Computed values

monoclinic HfSiN2O [Cc, no. 9] was studied in DFT (PBE), where its avg. NN distance at the Hf site (4 neighbors) equals 2.063 Å.
Within DFT (PBE), monoclinic HfSi2N4 [Pm, no. 6] is found to have an avg. NN distance at the Hf site (4 neighbors) of 2.010 Å.